Simulation summary

crystal, symmetry, system, functional, remark, result
atomic N on GaN(0001) with a 3:1 mix of OH and H2O on the top-layer Ga atoms, -, coverage of 0.95 nm⁻², r2SCAN+rVV10, "the slab has an unscreened polarization field; the surface is metastable, as it has a lower form; at best metastable, as a reacted form is lower in r2SCAN+rVV10; a bond of the surface opens", net charge of the adsorbed species by Bader partitioning -0.80 e; vacuum-level change caused by the adsorbate 0.04 eV; modulus of the adsorbate's Hirshfeld-projected spin magnetic moment 0.53 μ_B
amorphous Ta2O5 with 4.7 OH/nm², -, "reaction [C5H7O2]* + HfCl4 → Cl* + [C5H7O2]HfCl3* at a full inhibitor layer of acetylacetone (enol) (bound by Hacac + OH* → C5H7O2* + H2O; 3.1 per nm²), cell footprint 1.27 nm²", optB88-vdW//r2SCAN+rVV10, not checked against measurements; in the adsorbed product the ligand only bridges to the surface; one patch of a glass that a learned potential made; the slab has a lower form, reaction energy from the separated reactants to the adsorbed products -1.20 eV
(001)Ge/Al2O3 structure, -, O atom (bonded to 2 Ge at 1.91 Å and 1 Al at 1.91 Å; 0.5 Å into the amorphous Al2O3 from the interface) in a stack, HSE06 ΔSCF, atoms' shifts narrowly missed their lab check; one small model of the interface, oxygen 1s binding energy minus its average over the interior of the amorphous Al2O3 layer 0.68 eV
amorphous In-Ga-Zn-O (In:Ga:Zn = 3:1:2), -, "O atom (bonded to 3 In and 1 Zn at 1.94 to 2.33 Å), non-defective cell, melt-quench realization 7", LAK on r2SCAN geometries, such values missed their lab check; a learned potential made the glass, oxygen-17 quadrupolar coupling C_Q -3.21 MHz
Ta in place of Ti at the 180° domain wall on (100) in tetragonal BaTiO3, -, "with a and b clamped to SrTiO3, charge +1, defect at (0.5, 0.5, 0.5) of the non-polar parent's cell, one defect per 65 Å² of wall, wall moving held flat", PBEsol on r2SCAN+rVV10 geometries, "not checked against measurements; uncorrected for its images' field, which can attract the wall", "domain-wall step barrier through the defect, easier direction 0.210 eV; Ea for the wall step through the defect, harder direction 0.210 eV; maximum cumulative energy rise as the domain wall passes the defect, easier direction 0.314 eV; overall energy barrier for the domain wall to pass the defect, harder direction 0.314 eV"
amorphous SiO2 with one OH group to six Si (modelled as Si36O75H6), -, "one HF molecule, at one cell's bottleneck, in a ring of 11 Si and 11 O atoms, centred 1.67 Å from the nearest atom of the undisturbed glass, closest contact H to O 1.47 Å", r2SCAN+rVV10, the glass is a bond-switching model, length of the diffusive jump over the energy barrier 2.0 Å; max. net displacement of a matrix atom in the diffusion jump 1.7 Å; activation energy for that single hop out of the shallower well (coarser computational settings) 0.05 eV; single-hop migration barrier from the deeper site (coarser settings) 0.65 eV
pre-reaction complex of the gas-phase ligand exchange HfF4 + Zn(C2H5)2 → Hf(C2H5)F3 + Zn(C2H5)F, -, calculated as a singlet, PW6B95-D3(BJ)//ωB97X-D3(BJ), not checked against measurements, enthalpy relative to the separated reactants at 298 K -30.6 kJ mol⁻¹
gaseous ReO2⁺, -, "triplet, cation of: rhenium dioxide", ωB97X-D3(BJ), a ground state's spin is unsure, q_Hirshfeld(Re) 1.24 e; Hirshfeld atomic charge of each O -0.12 e; Hirshfeld spin population ρ_spin(Re) 1.76; Hirshfeld atomic spin population of each O 0.12
monoclinic ZrO2, P21/c, "Al on Zr's site, charge +1, spin 1, about C1 symmetry, nucleus: O with 3 Zr at 2.03 to 2.21 Å, 2.73 Å from the atom with the most spin", PBEsol on HSE06 geometries, "a lower, rearranged state exists", isotropic hyperfine parameter a for ¹⁷O -3.75 MHz; ¹⁷O dipolar hyperfine coupling T (A∥ = a_iso + 2T) -6.66 MHz; e²qQ/h for ¹⁷O -1.52 MHz; Voronoi spin population of the atom 0.088 electrons
MoCl4 adsorbed on Mo(110) with an B precoverage of 23.2 nm⁻², -, 1.12 nm² of surface per periodic cell, optB88-vdW//rev-vdW-DF2, the same calculation in rev-vdW-DF2 missed its lab check on clean surfaces; an adsorbed state may be short-lived, "surface binding energy of the adsorbate, Eb (negative if bound) -3.63 eV"
MgO with a hydroxylated (111) face carrying bridging OH at an areal density of 13.1 nm⁻², -, "Al atom (bonded to 2 C and Cl, and to O of the surface) of intact adsorbed AlMe2Cl, surface coverage 1.09 nm⁻²", PBEsol ΔSCF on r2SCAN+rVV10 geometries, "its lab check passed, but had no case like this; its calibration, in a metal, may not carry over", "Al 2p3/2 binding energy (referenced to the vacuum level of the adsorbate-free surface, calibrated to one measured line) 76.39 eV"
amorphous indium-zinc oxide (1:1 In:Zn), -, "Zn atom (neighbours O at 1.93, 1.94, 2.05 and 2.05 Å; H at 1.87 Å; nearest metal Zn at 2.85 Å; 1.87 Å from the defect) at interstitial H (charge 0; as H on metal; nearest metals Zn at 1.7 Å, Zn at 1.9 Å, Zn at 2.5 Å, Zn at 3.1 Å and Zn at 3.1 Å)", HSE06 on r2SCAN geometries, a learned potential made the glass; the structure isn't a minimum in HSE06; this form is never the stable one in HSE06, s-channel spin population in the atom's projector augmented-wave sphere -0.010 electrons; np↑ − np↓ within the atomic PAW sphere 0.000 electrons; d-orbital spin population in the atom's PAW sphere 0.044 electrons